First-principles data

| formula | symmetry | theory | real part of the dielectric function at 633 nm | optical dielectric constant (imaginary part, 633 nm) |
|---|---|---|---|---|
| SrAuAl | P213 | r²SCAN | -5.7 | 18 |
| YSc$_{2}$O$_{4}$ | Cmcm | r²SCAN | -0.46 | 1.6 |
| MgZrSn | P4/nmm | r²SCAN | 5.0 | 22 |
| PdTeSe$_{2}$ | P2/c | r²SCAN | -9.7 | 17 |
| YAsS | I4/mmm | r²SCAN | -1.7 | 3.8 |
| MgCu$_{5}$Ge$_{2}$ | P4/mmm | r²SCAN | 2.6 | 24 |
| Ti3Rh2Zn | P4/mmm | r²SCAN | -3.2 | 17 |
| AgNi$_{2}$Te$_{3}$ | P$\bar{3}$m1 | r²SCAN | -3.0 | 23 |
| Sr$_{2}$Pd$_{5}$Ga$_{5}$ | Pmmm | r²SCAN | -8.5 | 10 |
| Zr$_{6}$MnSi$_{2}$ | P$\bar{6}$2m | r²SCAN | -0.87 | 20 |
| Ca$_{4}$PdAu$_{3}$ | I4/mmm | r²SCAN | -7.1 | 8.2 |
| Sc$_{3}$Au$_{4}$Ga$_{2}$ | C2/m | r²SCAN | -0.55 | 14 |
| Sc3Ni20P6 | Fm-3m | r²SCAN | 3.3 | 20 |
| Hf$_{2}$IrGe | P2$_{1}$/m | r²SCAN | 3.7 | 18 |
| Mo3Re2C | P4132 | r²SCAN | -1.1 | 33 |
| Ba$_{2}$Pd$_{4}$Ge$_{3}$Sb | P$\bar{4}$m2 | r²SCAN | -8.4 | 14 |
| ScCo2AlC | Cmcm | r²SCAN | 1.6 | 17 |
| KHg2-type SrAl$_{2}$ | - | r²SCAN | 11 | 32 |
| LaPd$_{2}$Zn$_{5}$ | Immm | r²SCAN | -18 | 13 |
| Sr3In7Ga2 | Cmmm | r²SCAN | -6.1 | 25 |
| Sc$_{3}$Pt$_{2}$ | R$\bar{3}$ | r²SCAN | -4.9 | 17 |
| YNiPt | P$\bar{6}$2m | r²SCAN | -1.2 | 22 |
| Sc$_{2}$Pt$_{2}$Ga | Immm | r²SCAN | 2.0 | 12 |
| La$_{4}$SiAs$_{2}$ | I$\bar{4}$2d | r2SCAN+rVV10 | 2.5 | 8.3 |
| CsRb2AuO | P4/mmm | r2SCAN+rVV10 | 3.9 | 0.47 |
| La$_{5}$InGa$_{4}$ | P4/mmm | r²SCAN | -2.7 | 23 |
| Sc2Rh5CuB2 | P4/mbm | r²SCAN | 2.0 | 23 |
| Mg$_{4}$PdAg | P4/mmm | r²SCAN | -9.6 | 20 |
| In$_{3}$GaSn$_{2}$ | Cmmm | r²SCAN | -33 | 29 |
| Ir3ZnAl2 | P4/mmm | r²SCAN | 2.5 | 13 |
| CaZn13 | Fm-3c | r²SCAN | -7.5 | 48 |
| HfTaSi | I4/mmm | r²SCAN | 1.7 | 21 |